DFT results

subsurface interstitial N in stepped Ru(10-15), energetically most favourable site 2.15–4.3 Å into the slab, at 1.0 N atoms per square nanometre by rev-vdW-DF2 -> N vib. freq. (fixed host, min. of 3 modes) 418 cm-1, middle of the three vibrational frequencies of N (host atoms fixed) 533 cm-1, ν_max(N) (highest of 3 modes, fixed host) 537 cm-1
tetragonal titanium nitride (Ti2N) (space group P42/mnm, No. 136), substitutional Rh on the N site by optB86b-vdW on r²SCAN geometries (remark: not checked against measurements) -> dissolution energy of Rh with bulk Rh and N2 as reference states 6.94 eV
amorphous Na2Si2O5, reaction Na-O + NH3 → Na-NH2 + H-O of one molecule with one Na-O bond, at one 2.2 Å bond picked for a low transition state and for a low product, with the attacked Na bonded to 3 O, and the leaving O to 1 Si and 2 Na at angles of 87° and 145° to the bond, in the product by r²SCAN+rVV10 (remark: a learned potential made the glass; other bonds change too) -> internuclear distance r between the attacked sodium and the leaving oxygen 4.70 Å, interatomic distance from the attacked Na center to the N of the reacting molecule 2.38 Å, N(molecule)–H(transferred) distance 4.33 Å, distance between the leaving-group oxygen and the transferring hydrogen 0.98 Å
MgO (space group Fm-3m), B on Mg's site next to Ti on Mg's site, charge 0, spin 3/2, about C1 symmetry, nucleus: O with 1 B at 1.51 Å, 4 Mg at 2.03 to 2.43 Å and 1 Ti at 2.26 Å, 2.26 Å from the atom with the most spin by r²SCAN on HSE06 geometries (remark: a state with opposed spins is lower; the ground state is unsure) -> oxygen-17 quadrupole coupling constant (QCC) -4.13 MHz, spin-up minus spin-down electron count in the atom's Voronoi cell 0.097 electrons
aqueous cleavage of the Si-O bond of Si(OH)2-O in the ring Si(OH)2O(SiH2O)4 (a cluster model of SiO2) by H2PO4⁻, explicit solvation by 3 further H2O, 1 mol dm⁻³ etchant, by an associative mechanism by r²SCAN-D4/SMD//B3LYP-D4 (remark: this method missed its lab check; the change with temperature is unreliable) -> log10 of the per-bond transition state theory rate in s⁻¹ at 80 °C in 1 M etchant 4.7, log10 of the per-bond transition state theory rate in s⁻¹ at 160 °C in 1 M etchant 4.2
amorphous phase of In-Ga-Zn-O with 2:1:2 cation stoichiometry, O atom (bonded to 1 Ga and 3 Zn; 3.47 Å from the defect) at an O vacancy holding two H (charge +2; as one H on metal and a hydroxyl; the missing O was bonded to 2 In and 1 Zn; nearest metals In at 1.8 Å, Zn at 2.5 Å, Zn at 2.7 Å, In at 2.8 Å and Zn at 3.2 Å) by HSE06 on r²SCAN geometries (remark: such values missed their lab check; a learned potential made the glass; the structure isn't a minimum in HSE06; includes a lasting rearrangement of the glass) -> ¹⁷O quadrupolar coupling constant C_Q 2.55 MHz
Si dangling bond (backed by two O and one Si) with Sb in place of the Si near the interface of SiO2 on Si0.75Ge0.25(110) strained to Si, within non-crystalline SiO2, 1.4 Å from interface no. 1 by r2SCAN (remark: one site in one model; not checked against measurements) -> passivation reaction energy (negative if exothermic) exchanging atoms with rhombohedral Sb and Si (Fermi level at mid-gap of Si0.75Ge0.25) 1.14 eV
H2* dissociation to 2 H* on the Mo(110) surface covered with 2.3 EtCp per nm², surface cell area 1.75 nm² by optB88-vdW//rev-vdW-DF2 (remark: the same calculation in rev-vdW-DF2 missed its lab check on clean surfaces' barriers; the saddle has no imaginary mode on a rigid slab; the saddle is mainly another motion than the bond's breaking; the clean surface's cell may differ in width) -> coverage-induced shift of the transition-state energy from its clean-surface value, both relative to the gas phase 0.17 eV